{"formula": "2H-tungsten(IV) selenide", "case": "+1.2% [112̄0]/[11̄00] shear strain", "xc": "rVV10", "wavenumber of the lowest-lying optical phonon at the Brillouin zone centre (negative if imaginary) [cm⁻¹]": 20.51}
{"formula": "rhombohedral manganese monoselenide (MnSe)", "sg": "R3̄m, no. 166", "xc": "r2SCAN+SOC", "total magnetic moment per atom [μB/atom]": 0.00}
{"formula": "SrCaZn", "sg": "P4/nmm", "xc": "HSE06", "mean density of states in a window of roughly ±0.2 eV centred on E_F [states/eV per atom]": 0.861}
{"formula": "monoclinic ordered In₀.₅Ga₀.₅As", "sg": "Cm, no. 8", "case": "same cell size and shape as InGaSb₂", "xc": "vdW-DF3-opt2", "calculated E_gap [eV]": 0.00, "experiment": "In0.5Ga0.5As (alloy): band gap = 0.8 eV (polycrystal, 100 K, direct, n = 5e16 to 2.5e18 cm-3, photoconductivity)"}